Simulation summary

Formula & Space group & Case & Functional & Remark & Calculated energy band gap [eV] \\
\hline
In1 Mg1 Ni1 Pt1 & No. 216 & pressurized to 2 GPa & r²SCAN & - & 0.00 \\
Ba4 Ge3 O12 Sn1 & No. 1 & biaxially strained by -1% in the (001) plane & r²SCAN & - & 3.48 \\
Br5 I1 Mg2 Mn1 & No. 8 & AFM stacking of FM (001) layers & PBEsol0 & - & 5.29 \\
Ag1 Cl6 K1 Mn1 & No. 149 & - & PBEsol+DMFT & - & 1.00 \\
Al1 In4 P4 Sb1 & No. 44 & biaxially strained by +3% in the (001) plane & BLYP & - & 0.00 \\
TiTaRe3 & Fmm2 & - & r2SCAN+rVV10 & - & 0.00 \\
Cr1 Ni6 Sb1 & No. 123 & +1.6% uniaxial deformation along [110] & r2SCAN-L & - & 0.00 \\
Cl6 Fr2 K1 Sc1 & No. 225 & with the lattice vectors of Fr2KAlCl6 & HSE06 & - & 5.77 \\
Ca1 Cu2 S4 Ti1 & No. 23 & pressurized to 3 GPa & mTASK & doubtful: so small a gap may close between the k-points & 0.06 \\
N5 Ti3 V1 W1 & No. 160 & - & HSE06 & - & 0.00 \\
Ge2 Hf2 Ru1 & No. 127 & - & HSE06 & - & 0.00 \\
Ir1 Ni5 & No. 189 & pressurized to 8 GPa & PBEsol & - & 0.00 \\
Ba1 Cu1 Fe1 Lu1 O5 & No. 99 & - & MVS & not the ground state & 0.00 \\
MgZn2InGaO6 & Pm & - & PBE0@PBE & doubtful: the step to a band edge, which was taken from another method's bands, may not hold here & 3.45 \\
Al2 As3 Ga2 Sb1 & No. 156 & - & PBEsol+D3(BJ) & - & 0.00 \\
TiIrO4 & P-421m & - & r²SCAN & - & 0.00 \\